Computed values

We ran GGA-PBEsol on a neutral C vacancy in rock-salt TiC (Fm-3m) (32-atom cell) and found that its density of states within about 0.4 eV of the Fermi level is 0.228 states/eV per atom.